Calculated properties

* TlTi5Se8 (space group C2/m), (100) surface, ending in Se over Ti: DFT (r2SCAN) moment within spheres of topmost atoms (Ti) 0.42 μB
* orthorhombic Fe2HfSi2 (space group No. 57): DFT (r2SCAN) volume 13 Å³/atom
* monoclinic HfO2 (space group No. 14), Ca_Hf–Ca_Hf: hybrid DFT (HSE06) (remark: the host may rearrange around Ca_Hf–Ca_Hf(0); the host may rearrange around Ca_Hf–Ca_Hf(-1)) transition level above valence band (0/-1) 0.78 eV, transition level below conduction band (0/-1) 4.90 eV
* tetragonal Ag2AlGaTe4 (space group No. 82), Mg_Ga: r2SCAN+rVV10 with HSE06 band edges transition level above valence band (0/-1) 0.05 eV, transition level below conduction band (0/-1) 1.59 eV
* rhombohedral As2BaCu4(10-11) slab (space group No. 166), top layer Cu, then As: DFT (r2SCAN) tensile surface stress averaged over directions 0.5 N/m
* monoclinic IrSeSi(001) slab (space group No. 14), top layer Se, then Si: DFT (r2SCAN) work function 4.7 eV
* trigonal Ba3Hf2O9Ti(01-11) slab (space group No. 164), top layer Hf2TiO6, then Ba3O3, from the bulk band edges: DFT (r2SCAN) ionization energy 6.2 eV
* tetragonal SSr3Te2 (space group No. 139), F_S, at the allowed chemical potentials that minimize its formation energy: r2SCAN+rVV10 with HSE06 band edges (remark: further charges may be stable) formation energy with Fermi level at valence band top (charge +1) -1.43 eV, formation energy with Fermi level at valence band top (charge 0) 0.78 eV
* monoclinic GaInO4Zn (space group No. 10), N_O–F_i, compositionally ordered alloy: hybrid DFT (HSE06) (remark: N_O–F_i(0) can rearrange into a lower defect; the host may rearrange around N_O–F_i(0); N_O–F_i can rearrange into a lower defect; F_i can rearrange into a lower defect) binding energy (positive if they attract) (N_O(0) + F_i(0) → N_O–F_i(0)) 1.32 eV
* rhombohedral SSb2Te2 (space group No. 166), S_Sb, at the allowed chemical potentials that minimize its formation energy: r2SCAN+rVV10 with HSE06 band edges formation energy with Fermi level in mid gap 1.36 eV
* rhombohedral ILi2O6Sc (space group No. 146), H_i: hybrid DFT (HSE06) transition level above valence band (+1/-1) 3.35 eV, transition level below conduction band (+1/-1) 1.31 eV
* monoclinic Ba3I2Se4(11-1) slab (space group No. 15), top layer I, then Se, from the bulk band edges: r2SCAN+rVV10 ionization energy 4.8 eV